Computed values

- amorphous SiO<sub>2</sub> surface with an OH density of 4.1 nm⁻², bis(cyclopentadienyl)dimethylhafnium adsorbed on a full inhibitor layer of (dimethylamino)trimethylsilane (bound by SiMe3(NMe2) + H* → SiC3H9* + C2H7N; 2.8 per nm²), less one molecule per cell,, 1.45 nm² cell: r²SCAN+rVV10 (remark: one patch of a glass that a learned potential made; the slab has a lower form) shortest distance from the molecule's H to the surface's O 2.31 Å, vertical position of the precursor's Hf atom relative to the topmost non-hydrogen atom of the unperturbed layer, positive above 1.4 Å, net Bader charge of the adsorbed molecule 0.01 e